DFT results

| Crystal | Symmetry | System | Functional | Separation between the gadolinium atom and each of its 3 nearest oxygen atoms [Å] | Radial force constant kr between Gd and each of its 3 nearest O neighbours [eV/Å²] | Interatomic distance r(Gd–O) to the 4th closest O atom [Å] | Gd–O stretching force constant for the 4th nearest O atom [eV/Å²] | Interatomic distance r(Gd–O) to the 5th closest O atom [Å] | Gd–O stretching force constant for the 5th nearest O atom [eV/Å²] |
|---|---|---|---|---|---|---|---|---|---|
| GaInO4Zn | R3m | Gd(Ga) center, ordered cell, neutral defect | HSE | 2.12 | 11.6 | 2.19 | 6.7 | 2.21 | 6.5 |